DFT results

bismuth(0001) deposited on monoclinic tungsten trioxide-type tungsten trioxide (010) | r2SCAN+rVV10 | interface distance d_int 1.87 angstrom